Calculated properties

[r²SCAN+rVV10 with HSE06 band edges] YCuTe₂ in P3m1, point defect V_Cu: (0/-) thermodynamic transition level above the valence band edge = 0.02 eV, (0/-) thermodynamic transition level below the conduction band edge = 1.10 eV
[r²SCAN with HSE06 band edges] ordered In₀.₇₅Ga₀.₂₅P in P4̄3m, point defect Eu_In: no. of unpaired electrons for defect charge 0 = 6, no. of unpaired electrons for defect charge -1 = 7
[r2SCAN meta-GGA] HfFeP in Pnma, (100) surface, ending in Hf over Hf and, on the other side, ending in Fe over P: average surface energy = 2.34 J m⁻², mean tensile surface stress τ (in-plane average) = 1.9 N/m
[HSE06 hybrid DFT] α-Al₂O₃ in R3̄c, Y_Al-Y_Al: (2+/+) thermodynamic transition level above the valence band edge = 0.19 eV, (2+/+) thermodynamic transition level below the conduction band edge = 7.91 eV, (+/0) thermodynamic transition level above the valence band edge = 0.58 eV, (+/0) thermodynamic transition level below the conduction band edge = 7.53 eV, (0/-) thermodynamic transition level above the valence band edge = 7.87 eV, (0/-) thermodynamic transition level below the conduction band edge = 0.24 eV